Computed values

| Formula | Space group | Theory | Cr³⁺ ⁴T2 band energy [eV] | Cr³⁺ ⁴T1(F) band energy [eV] |
|---|---|---|---|---|
| Ba₄Ga₂HfTeO₁₂ | C2/m, #12 | NEVPT2 | 1.60 | 2.53 |
| Rb₃Sc₂AlF₁₂ | P1̄, #2 | NEVPT2 | 1.72 | 2.84 |
| KBaGaTeO₆ | F4̄3m, #216 | NEVPT2 | 1.57 | 2.48 |
| Ba₈Ga₄HfTiTe₂O₂₄ | R3̄m, #166 | NEVPT2 | 1.82 | 2.77 |